Simulation summary

compound & symmetry & method & G [GPa] & Young modulus [GPa] \\
\hline
cubic Y$_{8}$CoRhPd$_{6}$Sb$_{8}$ & F$\bar{4}$3m & r²SCAN+rVV10 & 48 & 123 \\
cubic NbV$_{2}$O$_{7}$ & Pa$\bar{3}$ & r2SCAN meta-GGA & 36 & 95 \\
orthorhombic HoMnB$_{4}$ & Pbam & r2SCAN meta-GGA & 200 & 446 \\
cubic Cu$_{2}$BeO$_{4}$ & Fd$\bar{3}$m & r2SCAN meta-GGA & 113 & 286 \\
LuVO$_{3}$ perovskite & - & r2SCAN meta-GGA & 95 & 246 \\
orthorhombic Ga$_{2}$VO$_{4}$ & Imma & r²SCAN+U & 83 & 219 \\
hexagonal Co$_{2}$HfGe & P6$_{3}$/mmc & r2SCAN meta-GGA & 94 & 235 \\
Rh5Pt & Cmmm & r2SCAN meta-GGA & 148 & 377 \\
orthorhombic VWO$_{4}$ & Cmmm & r²SCAN+U & 92 & 245 \\
cubic Mn$_{3}$P & Pm$\bar{3}$m & r2SCAN meta-GGA & 78 & 185 \\
tetragonal PbIn$_{2}$Te$_{4}$ & P4/nbm & r²SCAN+rVV10 & 14 & 37 \\
orthorhombic YFe$_{2}$GaC & Cmcm & r2SCAN meta-GGA & 56 & 147 \\